Calculated properties

- Ag5Pd4Sn3 (space group P3m1, trigonal), Li_Ag defect (site 2 of 5), 1 in 20: PBEsol density of electronic states g(E) within roughly 0.4 eV on either side of the Fermi level 0.378 states/eV per atom
- cubic titanium trialuminide: PBEsol density of electronic states g(E) within roughly 0.4 eV on either side of the Fermi level 0.539 states/eV per atom
- L12 Ir3V: BLYP density of electronic states g(E) within roughly 0.4 eV on either side of the Fermi level 0.720 states/eV per atom
- Nb3TaZn12 (space group P-6m2, hexagonal): r2SCAN+D3(BJ)-ATM+SOC density of electronic states g(E) within roughly 0.4 eV on either side of the Fermi level 0.530 states/eV per atom
- As2Mo3P6W (space group Cm, monoclinic), Si_P defect (site 2 of 6), 1 in 18: HSE06 density of electronic states g(E) within roughly 0.4 eV on either side of the Fermi level 0.154 states/eV per atom
- D022 TaAl3 (space group I4/mmm), Sn substituting for Ta, 1 in 9: optB88-vdW density of electronic states g(E) within roughly 0.4 eV on either side of the Fermi level 0.299 states/eV per atom
- AlNTi (space group I-4m2, tetragonal), neutral v_Al defect, 30-atom cell: LDA (remark: doubtful: the average over energy may be far from the value at the Fermi level itself, and can even change the other way) density of electronic states g(E) within roughly 0.4 eV on either side of the Fermi level 0.603 states/eV per atom
- CuO6SrTe (space group P312, trigonal), neutral Li_i defect, 27-atom cell: PBEsol+U density of electronic states g(E) within roughly 0.4 eV on either side of the Fermi level 0.227 states/eV per atom, spin polarisation of the electronic states near the Fermi level 87.37 %, total magnetic moment per cell 4.001 μ_B, largest local magnetic moment (spin contribution) 0.651 μ_B